Computed values

[DFT (PBEsol)] CuSc4Sn4Zn3 (space group Imm2) (remark: without LO-TO splitting): ω_max(Γ) = 237 cm^-1